DFT results

N(ads) on Ti₅Si₃(0001), Si/Ti-terminated / r2SCAN+rVV10//rev-vdW-DF2 (remark: the same calculation in rev-vdW-DF2 missed its lab check; run without spin, with rev-vdW-DF2's change with spin added; the program warned about an electronic state) / formation energy relative to NH₃(g) and H₂(g) -1.94 eV
CH3C(C)CH2 adsorbed on Ru(10-15) / RPBE//rev-vdW-DF2 (remark: the same calculation in rev-vdW-DF2 missed its lab check) / formation energy relative to CH₄(g) and H₂(g) 3.76 eV
Mo(OH)Cl₄* on Si-terminated Mo₅Si₃(110) / RPBE//rev-vdW-DF2 (remark: the same calculation in rev-vdW-DF2 missed its lab check) / formation energy w.r.t. Mo(s) + HCl(g) + H₂O(g) + H₂(g) -2.51 eV
SiH3 adsorbed on Si-terminated C54-TiSi2(111) precovered with 15.4 Si per nm², 1.36 nm² cell / rev-vdW-DF2 (remark: this method missed its lab check on clean surfaces; the surface itself rearranges; the layer rearranges into a lower form than its reference; the layer is metastable) / formation energy relative to SiH₄(g) and H₂(g) -1.03 eV / E_ads − E_ads(clean surface), positive if weaker -0.63 eV
one added water molecule (whole or as two hydroxyls) in amorphous In-Ga oxide (In:Ga = 1:1), at a site beside a void where it rests at charge 0 as two hydroxyls, with O bonded to Ga at 1.87 Å, In at 2.08 Å, and O bonded to Ga at 2.03 Å, In at 2.17 Å, Fermi level at the conduction band minimum, against water vapour / HISS (remark: a learned potential made the glass; not checked against measurements, and a related check on crystals missed; without dispersion; one site in one model) / energy of formation for charge state 0 -0.73 eV
N on O's site in amorphous In-Ga-Zn oxide (In:Ga:Zn = 1:4:1), at an O site originally bonded to Ga at 1.82 Å, Ga at 2.03 Å, Ga at 2.18 Å, In at 2.34 Å, Fermi level at the conduction band minimum, against ½N2 and ½O2 / HISS (remark: a learned potential made the glass; not checked against measurements, and a related check on crystals missed; a single hole may be bound too weakly; one site in one model) / energy of formation for charge state 0 4.91 eV
CCCC on Al-terminated θ-CuAl₂(001) / optB88-vdW//rev-vdW-DF2 (remark: the same calculation in rev-vdW-DF2 missed its lab check) / formation energy relative to CH₄(g) and H₂(g) 7.06 eV
CH₃NCH on the Co/Si-terminated (100) surface of CoSi / RPBE//rev-vdW-DF2 (remark: the same calculation in rev-vdW-DF2 missed its lab check) / formation energy E_f with respect to gaseous CH₄, NH₃ and H₂ 2.70 eV
CH₃CH₂C adsorbate on Co(0001) / rev-vdW-DF2 (remark: this method missed its lab check) / formation energy relative to CH₄(g) and H₂(g) 1.85 eV
CH₃NCCH on the Al/Co-terminated (110) surface of CoAl / RPBE//rev-vdW-DF2 (remark: the same calculation in rev-vdW-DF2 missed its lab check) / formation energy E_f with respect to gaseous CH₄, NH₃ and H₂ 4.70 eV
Al(CH₃)/γ-TiAl(110) (Al-terminated) / RPBE//rev-vdW-DF2 (remark: the same calculation in rev-vdW-DF2 missed its lab check) / formation energy relative to Al(s), CH₄(g) and H₂(g) -0.04 eV
CH₃CH₂CH₂C on the Ni/Si-terminated (111) surface of NiSi / r2SCAN+rVV10//rev-vdW-DF2 (remark: the same calculation in rev-vdW-DF2 missed its lab check) / formation energy relative to CH₄(g) and H₂(g) 2.93 eV
V₂AlC [No. 194], neutral Vac_Al / PBEsol on r2SCAN geometries (remark: not checked against measurements) / defect formation energy with the Al chemical potential set to bulk Al 2.94 eV
F on O's site in amorphous In-Ga-Zn oxide (In:Ga:Zn = 2:1:3), at an O site originally bonded to In at 2.05 Å, Zn at 2.16 Å, In at 2.28 Å, In at 2.29 Å, Fermi level at the conduction band minimum, against ½F2 and ½O2 / HSE06 (remark: a learned potential made the glass; not checked against measurements; one site in one model; the ion has left its site, so it's more like an interstitial near a neutral vacancy; in a larger cell the conduction band may take its electrons) / energy of formation for charge state -1 1.25 eV
a-In-Ga-O (In:Ga = 2:1) containing an O_i defect, at a site where it rests at charge 0 as a peroxide ion, with O bonded to Ga at 1.96 Å, Ga at 2.23 Å, and O bonded to Ga at 1.96 Å, In at 2.28 Å, Fermi level at the conduction band minimum, against ½O2 / HISS (remark: a learned potential made the glass; not checked against measurements, and a related check on crystals missed; one site in one model) / energy of formation for charge state 0 1.27 eV / energy of formation for charge state -2 -1.26 eV
CH3C(CH)CH2 adsorbed on Al/Ir-terminated IrAl(110) / RPBE//rev-vdW-DF2 (remark: the same calculation in rev-vdW-DF2 missed its lab check) / formation energy relative to CH₄(g) and H₂(g) 4.46 eV